DFT results

tetragonal Al3ZnSr in I-4m2, No. 119 by DFT (r2SCAN) => plasma frequency 4.63 eV, rms Fermi velocity 8.83 ×10⁵ m/s, resistivity times mean free path 21.7 ×10⁻¹⁶ Ω m², lowest plasma frequency 3.02 eV, highest plasma frequency 5.25 eV, resistivity times mean free path along best axis 17.6 ×10⁻¹⁶ Ω m²
hexagonal Al5Cr in P6322, No. 182 by DFT (r2SCAN) => plasma frequency 2.47 eV, rms Fermi velocity 3.27 ×10⁵ m/s, resistivity times mean free path 29.3 ×10⁻¹⁶ Ω m², lowest plasma frequency 2.44 eV, highest plasma frequency 2.53 eV, resistivity times mean free path along best axis 28.8 ×10⁻¹⁶ Ω m²